{"formula": "Ba₅GeSi₂", "sg": "I4/mcm", "xc": "r²SCAN", "ε2^inter(0.5 eV)": 8.7, "ε2^inter(0.75 eV)": 10, "ε2^inter(1 eV)": 15, "ε2^inter(1.25 eV)": 12, "ε2^inter(1.5 eV)": 16, "ε2^inter(2 eV)": 14}